Calculated properties

At the WC level, Ca6Ag6SbAsP4 [P-6] (remark: doubtful: it includes the strain energy of another functional's geometry) shows an energy of mixing from Ca3Ag3AsP2 and Ca3Ag3SbP2 in the P-62m structure of 3.887 meV/atom.
According to HSE06@PBE, a sheet of 3R-MoS2 [R3m] (4 layers) (remark: doubtful) has an electron affinity of 4.08 eV. Measurements on MoS2 (P63/mmc) find an electron affinity of 4 eV.